Calculated properties

When hexagonal diamond Si (+1% [0001] uniaxial strain) is calculated with r2SCAN meta-GGA, the energy relative to the unstrained cell is 1.347 meV/atom and the uniaxial stress, positive in tension is 2.147 GPa. We ran DFT (PBEsol) on CdZn$_3$Be$_2$Se$_2$Te$_4$ (space group C2) (+2% [100] uniaxial strain) and found that its energy relative to the unstrained cell is 1.543 meV/atom and its uniaxial stress, positive in tension is 1.015 GPa. When CaCuTeF (space group P4/nmm) (+1.5% biaxial strain in the (001) plane, other dimensions held) is calculated with DFT (PBEsol), the energy relative to the unstrained cell is 3.394 meV/atom and the mean in-plane stress, positive in tension is 2.170 GPa. When Ag$_6$SrF$_8$ (space group R$\bar{3}$) (+3% strain along the [1$\bar{1}$00] axis, no transverse cell relaxation) is calculated with DFT (PBEsol), the energy relative to the unstrained cell is 2.911 meV/atom and the uniaxial stress, positive in tension is 2.001 GPa. We ran r2SCAN meta-GGA on BNbO$_4$ (space group F$\bar{4}$3m) ((001) in-plane biaxial strain of +2%, no out-of-plane cell relaxation) and found that its energy relative to the unstrained cell is 12.79 meV/atom and its mean in-plane stress, positive in tension is 5.402 GPa. When CdI2-type GeI2 (space group P-3m1) (-0.75% biaxial strain in the (0001) plane) is calculated with r2SCAN+rVV10, the energy relative to the unstrained cell is 0.634 meV/atom and the mean in-plane stress, positive in tension is -0.391 GPa. When ZnCd2C3N6 (space group C2/m) (+2% biaxial strain in the (010) plane) is calculated with DFT (PBEsol), the energy relative to the unstrained cell is 6.539 meV/atom and the mean in-plane stress, positive in tension is 4.272 GPa. We ran PBEsol+D3 on Cu$_2$AgPS$_4$ (space group Pmn2$_1$) (-0.8% equibiaxial strain in (001)) and found that its energy relative to the unstrained cell is 1.098 meV/atom and its mean in-plane stress, positive in tension is -1.238 GPa. When TaP (space group I4$_1$md) (-1.6% [110] uniaxial strain) is calculated with PET-MAD-S 1.6+D3(BJ) (machine-learned potential), the energy relative to the unstrained cell is 4.135 meV/atom and the uniaxial stress, positive in tension is -5.536 GPa. We ran r2SCAN meta-GGA on RbFr$_2$H$_3$ (space group I4/mmm) ((100) in-plane biaxial strain of -3%, no out-of-plane cell relaxation) and found that its energy relative to the unstrained cell is 4.798 meV/atom and its mean in-plane stress, positive in tension is -0.849 GPa. We ran PET-MAD-S 1.6 (machine-learned potential) on Zn$_2$Si (space group Fm$\bar{3}$m) (+1% equibiaxial strain in (001)) and found that its energy relative to the unstrained cell is 0.752 meV/atom and its mean in-plane stress, positive in tension is 0.758 GPa. We ran r2SCAN+rVV10 on Pb$_4$SeTe$_3$ (space group P4/mmm) (+1.5% equibiaxial strain in (110)) and found that its energy relative to the unstrained cell is 5.658 meV/atom and its mean in-plane stress, positive in tension is 1.809 GPa. When AlRuBa$_2$O$_6$ (space group Fm$\bar{3}$m) (shear strain of +1.5% between the [110] and [001] directions) is calculated with SevenNet-l3i5 (machine-learned potential) (remark: not the ground state), the energy relative to the unstrained cell is 0.956 meV/atom and the shear stress is 1.597 GPa. When IO$_2$F (space group Cc) (+3% equibiaxial strain in (010)) is calculated with rVV10, the energy relative to the unstrained cell is 3.818 meV/atom and the mean in-plane stress, positive in tension is 1.197 GPa. We ran DFT (PBEsol) on RbK2H2F (space group I4/mmm) (+1.5% biaxial strain in the (001) plane) and found that its energy relative to the unstrained cell is 1.352 meV/atom and its mean in-plane stress, positive in tension is 0.633 GPa. When wurtzite InAs (space group P63mc) (+2% uniaxial strain along [11-20], other dimensions held) is calculated with r2SCAN+D3(BJ)-ATM+SOC, the energy relative to the unstrained cell is 3.421 meV/atom and the uniaxial stress, positive in tension is 1.891 GPa. We ran DFT (PBEsol) on TaIrGe (space group F-43m) (+1.6% biaxial strain in the (110) plane) and found that its energy relative to the unstrained cell is 8.822 meV/atom and its mean in-plane stress, positive in tension is 5.149 GPa. We ran MS0 on HfBi$_2$MgO$_6$ (space group R3) (shear strain of +4.5% between the [11$\bar{2}$0] and [0001] directions) and found that its energy relative to the unstrained cell is 3.698 meV/atom and its shear stress is 1.854 GPa. When CdAl4P4Te (space group R3m) (+1% uniaxial strain along [11-20]) is calculated with SevenNet-0 (machine-learned potential), the energy relative to the unstrained cell is 0.541 meV/atom and the uniaxial stress, positive in tension is 0.762 GPa. When In2SnS (space group I-42d) (+2.25% uniaxial strain along [110], other dimensions held) is calculated with r2SCAN meta-GGA, the energy relative to the unstrained cell is 3.505 meV/atom and the uniaxial stress, positive in tension is 1.573 GPa. We ran DFT (PBEsol) on Al$_3$GaN$_2$P$_2$ (space group P3m1) (+3% equibiaxial strain in (0001)) and found that its energy relative to the unstrained cell is 16.23 meV/atom and its mean in-plane stress, positive in tension is 5.335 GPa. When TiCs$_2$Se$_3$ (space group Cmcm) (+1% equibiaxial strain in (010)) is calculated with DFT (PBEsol), the energy relative to the unstrained cell is 0.875 meV/atom and the mean in-plane stress, positive in tension is 0.409 GPa. When 3R-WS$_2$ (space group R3m) (+4.5% equibiaxial strain in (0001)) is calculated with r2SCAN+D3(BJ), the energy relative to the unstrained cell is 64.56 meV/atom and the mean in-plane stress, positive in tension is 12.10 GPa. When Si$_2$CN$_4$ (space group Aea2) (shear strain of +0.75% between the [001] and [100] directions) is calculated with GFN1-xTB (tight binding), the energy relative to the unstrained cell is 0.138 meV/atom and the shear stress is 0.412 GPa.